Computed values

At the harmonic transition-state theory on optB88-vdW//rev-vdW-DF2 level, the reaction NH2NH* → NH2* + NH* on Mo(111) (remark: the same calculation in rev-vdW-DF2 missed its lab check on barriers) shows a log10 of the forward rate constant in s⁻¹ (200 °C) of 10.8, a log10 of the forward rate constant in s⁻¹ (300 °C) of 11.3, a log10 of the forward rate constant in s⁻¹ (400 °C) of 11.6 and a log10 of the backward rate constant in s⁻¹ (300 °C, per site at unit coverages) of -7.2. At the harmonic transition-state theory on rev-vdW-DF2 level, SiH(CH3)3* → Si(CH3)3* + H* on Ru(0001) already carrying 11.8 × 10¹⁴ Si adatoms/cm² (1.02 nm² cell) (remark: this method missed its lab check on clean surfaces' barriers; the surface itself rearranges; the layer rearranges into a lower form than its reference; counts from the reactant's rearranged layer; may be too fast, as any rise to the separated fragments isn't counted) shows a log10 of the forward rate constant in s⁻¹ (200 °C) of 9.2, a log10 of the forward rate constant in s⁻¹ (300 °C) of 9.6 and a log10 of the forward rate constant in s⁻¹ (400 °C) of 9.9. At the harmonic transition-state theory on RPBE//rev-vdW-DF2 level, the reaction SiF* + H* → HF* + Si* on Rh(211) shows a log10 of the forward rate constant in s⁻¹ (200 °C, per site at unit coverages) of -6.9, a log10 of the forward rate constant in s⁻¹ (300 °C, per site at unit coverages) of -3.4, a log10 of the forward rate constant in s⁻¹ (400 °C, per site at unit coverages) of -0.9 and a log10 of the backward rate constant in s⁻¹ (300 °C, per site at unit coverages) of 9.6.